Formula	Space group	Case	Theory	Remark	Result
amorphous SiO2 with 4.1 OH per nm²	-	reaction O-H* + RuO4 → O-RuO3(OH)* at a full inhibitor layer of pivalic acid (bound by tBuCOOH + OH* → C5H9O2* + H2O; 2.8 per nm²), 1.45 nm² cell	HSE06-D3(BJ)//r²SCAN+rVV10	not checked against measurements; one patch of a glass that a learned potential made; the slab has a lower form	apparent activation energy relative to the separated reactants 1.14 eV; reaction barrier from the adsorbed state 1.73 eV; ΔETS, inhibited minus uninhibited surface, each at its best site 0.33 eV
diamond cubic Si	No. 227	chlorine interstitial adjacent to a substitutional carbon impurity, charge +1, atom: C with 4 Si at 1.93 to 2.03 Å, part of the defect	PBEsol ΔSCF on r²SCAN geometries	such values missed their lab check; one k-point can split like atoms by about 0.3 eV	C 1s XPS chemical shift vs. C on the Si site (q = 0) 0.25 eV
cristobalite-like GeSe2	No. 122	magnesium interstitial, dopant-favourable growth limit, μ_Mg − μ_Mg(elemental) = -2.6 eV	r²SCAN+rVV10 with HSE06 band edges	a lower state may be missing; not checked against measurements	defect formation energy of the +2 charge state for EF at the valence band edge -0.88 eV; defect formation energy of the 0 charge state for EF at the valence band edge 1.86 eV; midgap formation energy 1.50 eV
the reaction NH3* + I* → NH2* + HI* on Al/Co-terminated CoAl(110)	-	-	optB88-vdW//rev-vdW-DF2	not checked against measurements	ΔE of reaction with adsorbates at infinite separation 1.77 eV
pristine (100) surface of TiN	-	tricarbonyl(trimethylenemethane)ruthenium adsorbed on a full inhibitor layer of trimethoxy(propyl)silane (bound by Si(nPr)(OMe)3 → SiC5H13O2* + CH3O*; 1.7 per nm²), less one molecule per cell,, 1.78 nm² periodic slab, gas held at 10 Pa	transition-state theory on optB88-vdW//r²SCAN+rVV10	not checked against measurements; with estimated vibrations	log10 of the fractional coverage of physisorbed or chemisorbed intact molecules in equilibrium with the gas at 250 °C, not counting reactions -0.5
gas-phase reaction SiI3N(C(CH3)(NCH(CH3)2))(CH(CH3)2) → CH3CH(CH3)NC(CH3)NC(CH3)CH3 + SiHI3	-	-	optB88-vdW//PBE0-D3(BJ)	the same calculation in ωB97M-V missed its lab check on main-group barriers	ΔH‡_298 (single step) 170.5 kJ/mol
a-HfO2 (6.7 OH/nm²) after dissociative adsorption of MoOCl4 into MoOCl3* and Cl*	-	H2 adsorbed, 1.19 nm² periodic slab model	transition-state theory on optB88-vdW//r²SCAN+rVV10	not checked against measurements; one patch of a glass that a learned potential made; the precursor's own reaction is doubtful; the reference surface relaxed to a lower form	log10(k_des/s⁻¹) for molecular desorption at 150 °C 11.9; log10(k_des/s⁻¹) for molecular desorption at 250 °C 11.8; log10(k_des/s⁻¹) for molecular desorption at 350 °C 11.7; log10(k_des/s⁻¹) for molecular desorption at 450 °C 11.6
bare Cu(111)	-	reaction [C4H8S]H* + RuO4 → [C4H8S]ORuO2(OH)* at a full inhibitor layer of butanethiol (bound by BuSH → C4H9S* + ½ H2; 6.1 per nm²), 1.48 nm² cell	r²SCAN+rVV10	not checked against measurements; an unconfirmed saddle	apparent activation energy relative to the separated reactants 0.41 eV
isolated neutral Ba–Tl atom pair	-	lowest state found, repulsive part of V(R), classical collision of moving Ba with stationary Tl, lab-frame projectile energy	scalar-relativistic r²SCAN	not checked against measurements	nuclear stopping power per unit atomic number density at 167 eV 507 eV Å²; nuclear stopping power per unit atomic number density at 502 eV 976 eV Å²; nuclear stopping power per unit atomic number density at 1672 eV 1890 eV Å²; nuclear stopping power per unit atomic number density at 5016 eV 3170 eV Å²
gaseous W(CO)4(PH3)	-	name: tetracarbonyl(phosphine)tungsten	ωB97M-V//ωB97X-D3(BJ)	not checked against measurements	vertical ionisation energy (VIE) 7.57 eV; vertical electron affinity (VEA) 1.49 eV; adiabatic electron affinity (EA_a) 1.69 eV; anion VDE 2.02 eV
wurtzite AlN	No. 186	carbon interstitial, total magnetic moment 0 μB for q = +4 and 1 μB for q = +3	HISS	one charge is never the lowest (negative U); the same atoms are lower as another defect; an unsure charge correction; such values missed their lab check	vertical emission energy for radiative capture of an electron by the defect in charge state +4 3.60 eV; Franck-Condon photoionization energy for electron release from charge +3 6.55 eV; classical (Franck-Condon) emission energy for radiative hole capture at charge +3 0.07 eV; vertical optical transition energy for hole ionization at q = +4 3.02 eV
Ga(NCS)(H2O)5²⁺ (aq)	-	octahedral, singlet, ligand bound by 1 N; ligand, in any protonation state: thiocyanate	B3LYP-D4/C-PCM with no outer waters	-	bond length between Ga and the ligand N atom 1.912 angstrom; minimum Ga–O(H2O) bond distance 2.021 angstrom; d_max(Ga–OH2) 2.031 angstrom
rock-salt MgO with 6 Be for Mg in 16 formula units	-	one quasi-random cell, stress-free, space group P1, pseudocubic axes a ≤ b ≤ c, single domain at 0 K and fixed strain	r²SCAN+rVV10 with PBEsol's Born charges and ε∞	this method missed its lab check; the rock-salt cell is probably only metastable; the rock-salt cell is far from its ideal form; r2SCAN+rVV10 misses the rise in permittivity seen in real (Be,Mg)O films	Tr(ε_static)/3 9.40; static dielectric tensor component εaa 7.68; static permittivity εb 11.0; static relative permittivity along the c axis 9.50
gaseous Si(O)H	-	name: hydridooxosilicon	ωB97M-V//ωB97X-D3(BJ)	-	ΔE_relax (cation, neutral geometry → rearranged cation geometry) -3.85 eV; ΔE_relax (anion, neutral geometry → anion geometry) -0.23 eV
gas-phase ion-pair formation e⁻ + OH → O⁻ + H⁺ + e⁻	-	-	CCSD(T)//ωB97X-D3(BJ)	not checked against measurements	thermochemical threshold Eth(0 K) 16.55 eV
formation of Al(CH3CH(CH2)CH3)2Cl* and NiCl* from Al(CH3CH(CH2)CH3)2* and NiCl2* on the Al/Ni termination of NiAl(110)	-	-	harmonic transition-state theory on rev-vdW-DF2	this method missed its lab check on barriers; the saddle has no imaginary mode on a rigid slab	log10 of the forward reaction rate per site in s⁻¹ at unit coverages and 200 °C 7.7; log10 of the forward reaction rate per site in s⁻¹ at unit coverages and 300 °C 8.5; log10 of the forward reaction rate per site in s⁻¹ at unit coverages and 400 °C 9.1; log₁₀(k_−1/s⁻¹), reverse step, per site with θ = 1 for each reacting adsorbate, T = 300 °C 9.0
InGaZnO4 (amorphous, low density, 5.53 g/cm³)	-	Zn atom (bonded to 4 O and 1 H; to 4 O without the defect; 1.88 Å from the defect) at interstitial H (charge -1; as H on metal; nearest metals Zn at 1.7 Å, Zn at 1.9 Å, Zn at 2.1 Å, Ga at 2.7 Å and Zn at 2.7 Å)	HSE06 on r²SCAN geometries	such values missed their lab check; a learned potential made the glass; usually not the lowest form at this charge	⁶⁷Zn NMR quadrupolar coupling parameter C_Q -20.2 MHz
gaseous FeF3⁺	-	cation of: iron trifluoride	ωB97M-V//ωB97X-D3(BJ)	-	ground-state 2S + 1 value 5
polar orthorhombic (Pca21) HfO2 with Ba on 3.12% of the cation sites and compensating vacancies on 1.56% of the O sites	-	(001) film at +3% biaxial strain, one quasi-random Hf31BaO63 cell, single domain, axis 1 the long one and 3 along the polarization as counted from fluorite	PBEsol	not checked against measurements	C44 74 GPa; C55 31 GPa; C66 80 GPa
hydroxyl-terminated α-Al2O3(0001) at a bridging OH coverage of 15.3 nm⁻²	-	Cl atom (in Cl3Hf; bonded to Hf; accepting an H bond from O; Cl-Hf 2.40 Å; one of 2 alike) of the adsorbed product of the step O-H* + HfCl4 → O-HfCl3* + HCl, adsorption density 0.73 nm⁻²	r²SCAN on r²SCAN+rVV10 geometries	the product may have lower forms	ground-state QTAIM charge of Cl -0.67 e; final-state Bader charge of Cl, including the core-hole charge 0.07 e; number of electrons gained by the adsorbate on core-hole formation from Bader analysis, which overestimates the charge transfer 0.18; initial-state Cl 2p3/2 CLS range over like atoms (max − min) 0.13 eV
amorphous phase of In-Ga-Zn-O with 3:1:1 cation stoichiometry	-	Zn atom (neighbours O at 1.95, 1.99 and 2.03 Å; H at 1.63 Å; nearest metal Zn at 2.79 Å; 1.63 Å from the defect) at interstitial H (charge -1; as H on metal; nearest metals Zn at 1.6 Å, Zn at 1.7 Å, In at 2.6 Å, In at 2.7 Å and In at 3.5 Å)	r²SCAN	not checked against measurements; a learned potential made the glass; usually not the lowest form at this charge; includes a lasting rearrangement of the glass; without the cell's charged background, about 0.2 eV higher per unit of positive charge; with the core hole its sign may differ	initial-state Zn 1s core-level binding energy shift relative to the Zn average in the defect-free film 0.19 eV; change in the atom's initial-state Zn 1s binding energy on introducing the defect 0.34 eV
initially bare β-Si3N4(10-10), after replacing 2 N by 3 O at 4.5 places per nm²	-	reaction 2 N(surface) + 3/2 O2(g) → 3 O(surface) + N2(g), 1.32 nm² cell	r²SCAN+rVV10	not checked against measurements; a rebuilt layer, which a real surface needn't reach; the slab may be too thin	mean ΔE_rxn from zero up to this coverage -12.10 eV
reaction TaH3(Cp)* → TaH2(Cp)* + H* on Si-terminated TaSi2(10-12)	-	-	harmonic transition-state theory on RPBE//rev-vdW-DF2	the surface itself rearranges	decadic logarithm of the forward rate coefficient in s⁻¹ at 200 °C 10.7; decadic logarithm of the forward rate coefficient in s⁻¹ at 300 °C 11.2; decadic logarithm of the forward rate coefficient in s⁻¹ at 400 °C 11.5; log₁₀(k_−1/s⁻¹), reverse step, per site with θ = 1 for each reacting adsorbate, T = 300 °C 5.7
gaseous ZrCl2(OEt)	-	name: dichloro(ethoxo)zirconium	ωB97M-V without VV10//ωB97X-D3(BJ)	-	dipole moment 3.59 D
Ir(111) surface with a 1/4 ML (2×2) oxygen overlayer in fcc hollow sites	-	surface Ir atom (bonded to O and 9 Ir, and to N of the adsorbate; 1.1 Å below the adsorbate-free surface's top heavy atom; one of 2 alike) beside adsorbed atomic N, adsorption density 0.98 nm⁻²	PBEsol ΔSCF on r²SCAN+rVV10 geometries	-	BE(Ir 4f7/2) relative to the Fermi edge with single-line experimental calibration 60.98 eV; Ir 4f7/2 BE shift from the substrate signal 0.17 eV
monoclinic Ga2O3	-	hydrogen interstitial adjacent to substitutional tin on the gallium site, charge 0, at a 6-fold site of Ga, Cs symmetry, local vibrational mode: the 2nd highest of 3	r²SCAN	-	deuterium isotopic shift Δν in the harmonic approximation (D substituted for the defect H) -430.6 cm⁻¹; ratio of harmonic wavenumbers before and after replacing the H atom in the defect with deuterium 1.392
Si substituting for Mo at the coincidence interface of tetragonal MoSi2(110) with bcc Ta(110)	-	antisite density one per 1.06 nm², 3:7 coincidence cell, 24.7° rotation, Ta strained by 1.4% and -3.1%	r²SCAN	this method missed its lab check; an idealized interface, with no sites tried inside the Ta; the conductor would break within itself first	Rice–Wang cohesion change ΔW_sep per antisite atom on the MoSi2 fracture surface (negative means embrittling, positive means strengthening) -1.42 eV; ΔW_sep, antisite on the MoSi2 fracture surface, per unit area -0.21 J/m2
dissociation of YOCl⁻ into YCl⁻ and O in the gas phase	-	-	ωB97M-V//ωB97X-D3(BJ)	not checked against measurements	D(0 K) 7.26 eV
amorphous ternary oxide containing gallium and zinc in a mole ratio of 5 to 1	-	Ga atom (neighbours O at 1.83, 1.83, 1.85 and 1.91 Å; nearest metal Ga at 2.96 Å; 3.72 Å from the defect) at an O vacancy (charge +1; the missing O was bonded to 2 Ga and 1 Zn; nearest metals Ga at 1.6 Å, Ga at 1.7 Å, Zn at 2.2 Å, Ga at 2.9 Å and Ga at 3.2 Å)	r²SCAN	not checked against measurements; a learned potential made the glass; this method's Ga and In couplings were 30 to 70% too small in two measured radicals; the isotropic part lacks core polarization; this form is never the stable one in HSE06	isotropic ⁶⁹Ga hyperfine interaction A_iso 132 MHz; principal hyperfine parameter Aii(⁶⁹Ga), smallest by absolute value 129 MHz; intermediate-magnitude principal value of the ⁶⁹Ga hyperfine tensor 129 MHz; ⁶⁹Ga hyperfine principal value (largest in magnitude) 139 MHz
w-AlN:B with B at 8.33% of cation sites	-	unstressed, one Al44B4N48 SQS, uniform polarity inversion across the flat-layer hexagonal state	r²SCAN+rVV10	-	half the switched polarization along c 138.9 μC/cm²; mean anion–cation relative displacement 1.162 angstrom; path-averaged effective charge of an anion -2.97 e
amorphous phase of In-Ga-Zn-O with 1:1:2 cation stoichiometry	-	O atom (bonded to 2 Ga and 1 Zn at 1.83 to 2.00 Å), defect-free, melt-quenched sample 3	r²SCAN	such values missed their lab check; a learned potential made the glass	¹⁷O QCC (C_Q) 6.02 MHz; quadrupolar asymmetry parameter ηQ 0.28
gas-phase dipolar dissociation GeCl3(O2CH) + e⁻ → GeCl3⁻ + O2CH⁺ (rearranged) + e⁻	-	-	PBE0-D3(BJ)//ωB97X-D3(BJ)	not checked against measurements	thermochemical threshold Eth(0 K) 7.49 eV